[r2SCAN meta-GGA] SrSnSe2 (Pmm2): r2SCAN high-frequency relative permittivity = 13.82
[r2SCAN meta-GGA] BaBeSi2Te6 (P1): r2SCAN high-frequency relative permittivity = 8.29
[r2SCAN meta-GGA] Cs2NiSe4 (C2/m): r2SCAN high-frequency relative permittivity = 8.46
[r2SCAN meta-GGA] Cs2NbOF5 (I4mm): r2SCAN high-frequency relative permittivity = 2.24
[r2SCAN meta-GGA] Rb2SbBrCl4 (Cm): r2SCAN high-frequency relative permittivity = 3.05
[r2SCAN meta-GGA] Ba2PdUO6 (I4/m): r2SCAN high-frequency relative permittivity = 5.83
[r2SCAN meta-GGA] YBi3O6 (R-3): r2SCAN high-frequency relative permittivity = 5.10
[r2SCAN meta-GGA] Li2Ge2O5 (Ccc2): r2SCAN high-frequency relative permittivity = 2.74
[r2SCAN meta-GGA] beta-Na2S2 (P63/mmc): r2SCAN high-frequency relative permittivity = 3.66
[r2SCAN meta-GGA] Li3AuO3 (P4_2/mnm): r2SCAN high-frequency relative permittivity = 4.04
[r2SCAN meta-GGA] Na3Cd2Cl7 (R-3m): r2SCAN high-frequency relative permittivity = 2.75
[r2SCAN meta-GGA] KHP2O6 (P1): r2SCAN high-frequency relative permittivity = 2.23
[r2SCAN meta-GGA] Pb2MgF6 (C2/c): r2SCAN high-frequency relative permittivity = 3.00
[r2SCAN meta-GGA] chalcopyrite CdSiAs2 (I-42d): r2SCAN high-frequency relative permittivity = 11.32; vs measured: electronic permittivity 11.6 (in the basal plane)
[r2SCAN meta-GGA] LiBaP7 (R3m): r2SCAN high-frequency relative permittivity = 5.38
[r2SCAN meta-GGA] RbAlF4 (P4/mbm): r2SCAN high-frequency relative permittivity = 2.04
[r2SCAN meta-GGA] MgC2O4 (P2_1/c): r2SCAN high-frequency relative permittivity = 2.73
[r2SCAN meta-GGA] SrMg(CO3)2 (R-3c): r2SCAN high-frequency relative permittivity = 2.62
[r2SCAN meta-GGA] BiInO3 (Pna2_1): r2SCAN high-frequency relative permittivity = 5.44
[r2SCAN meta-GGA] RbPO3 (P2_1/c): r2SCAN high-frequency relative permittivity = 2.31
[r2SCAN meta-GGA] KWOF5 (I4mm): r2SCAN high-frequency relative permittivity = 1.79
[r2SCAN meta-GGA] Ba3HfSn2O9 (P-3m1): r2SCAN high-frequency relative permittivity = 4.23
[r2SCAN meta-GGA] Na4BiAlO6 (C2): r2SCAN high-frequency relative permittivity = 3.49
[r2SCAN meta-GGA] RbAgC2 (P42/mmc): r2SCAN high-frequency relative permittivity = 3.21